Cs$_2$HOCl (P2$_1$/m) was studied in DFT-r2SCAN, where its m$_e$* equals 0.41 m0.
MgZnGe$_2$As$_4$ (Pc) was studied in DFT-r2SCAN, where its m$_e$* equals 0.08 m0.
Within DFT-PBEsol, CsKIn$_2$O$_2$ (Cm) is found to have a m$_e$* of 0.44 m0.
PtS2O8 (C2/m) was studied in r2SCAN+D3(BJ) (remark: doubtful: it relaxed to a cell whose proportions differ from the given one's by over 8%), where its m$_e$* equals 2.34 m0.
InAlSe$_2$ (Pnma) was studied in DFT-PBEsol, where its m$_e$* equals 0.26 m0.
Within TASK, CsAsN$_2$ (Fd$\bar{3}$m) is found to have a m$_e$* of 0.20 m0.
Mg3Pb3Se5Te (P3m1) was studied in DFT-PBEsol, where its m$_e$* equals 0.56 m0.
Sr$_2$OPo (P4/nmm) was studied in DFT-r2SCAN, where its m$_e$* equals 0.34 m0.
Within DFT-PBEsol, ScIn$_2$AlN$_4$ (C2/m) is found to have a m$_e$* of 0.19 m0.
Within AM05, Sr$_3$ZnO$_4$ (Cmmm) is found to have a m$_e$* of 0.29 m0.
Na2CuGaF6 (C2/m) was studied in r2SCAN+D4, where its m$_e$* equals 0.76 m0.
Within DFT-r2SCAN, Rb2Mg3SiAs4 (C222) (remark: doubtful) is found to have a m$_e$* of 0.45 m0.